Calculated properties

| compound | symmetry | functional | result | lab value |
|---|---|---|---|---|
| magnesium tantalate | No. 7 | r²SCAN+U | density 7.44 g/cm³; energy above competing phases 57 meV/atom | - |
| CsAsTeO6 | P312 | r2SCAN | density 4.75 g/cm³; energy above competing phases -40 meV/atom; cohesive energy 3.94 eV/atom | - |
| Ge2TeS2 | No. 9 | r²SCAN+rVV10 | density 3.44 g/cm³; energy above competing phases 159 meV/atom; cohesive energy 3.46 eV/atom | - |
| Nd3B2N3 | Cmmm | r2SCAN | density 7.19 g/cm³; energy above competing phases 21 meV/atom; states at Fermi level 0.23 per eV per atom | - |
| Pd3Rb2S4 | No. 70 | r²SCAN+rVV10 | density 4.75 g/cm³; energy above competing phases -48 meV/atom; cohesive energy 3.89 eV/atom | - |
| lead zinc vanadate hydroxide | No. 19 | r²SCAN+U | density 6.21 g/cm³; energy above competing phases -35 meV/atom | PbZnVO4(OH) (descloizite, Pnma): density 6.2 g/cm³ (from specific gravity) |
| MgCaF4 | No. 15 | r²SCAN+rVV10 | density 3.23 g/cm³; energy above competing phases 38 meV/atom; cohesive energy 5.30 eV/atom | - |
| Ca2BN | No. 62 | r2SCAN | density 2.27 g/cm³; energy above competing phases 33 meV/atom; cohesive energy 4.59 eV/atom; states at Fermi level 0.36 per eV per atom | - |
| GaBe2LiSe4 | No. 121 | r²SCAN+rVV10 | density 4.35 g/cm³; energy above competing phases 38 meV/atom; cohesive energy 3.86 eV/atom | - |
| Bi3CuNd5 | No. 193 | r²SCAN+rVV10 | density 9.00 g/cm³; energy above competing phases 20 meV/atom; states at Fermi level 0.87 per eV per atom | - |
| Li2CoSiO4 | Pna21 | r²SCAN+U | density 3.34 g/cm³; energy above competing phases -33 meV/atom | - |
| VFe | Fd-3m | r2SCAN | density 6.88 g/cm³; energy above competing phases 176 meV/atom; cohesive energy 4.60 eV/atom; states at Fermi level 0.54 per eV per atom | - |
| Zr2CN | No. 166 | optB86b-vdW | density 6.94 g/cm³; energy above competing phases 8 meV/atom; states at Fermi level 0.26 per eV per atom | - |
| FeMn3 | No. 71 | r2SCAN | density 7.28 g/cm³; energy above competing phases 47 meV/atom; cohesive energy 3.54 eV/atom; states at Fermi level 0.76 per eV per atom | - |
| Al2Hf5C3 | No. 166 | r²SCAN+rVV10 | density 10.41 g/cm³; energy above competing phases 13 meV/atom; cohesive energy 7.30 eV/atom; states at Fermi level 0.24 per eV per atom | - |
| Hf3SnO8 | P2 | r2SCAN | density 8.90 g/cm³; energy above competing phases 34 meV/atom; cohesive energy 7.04 eV/atom | - |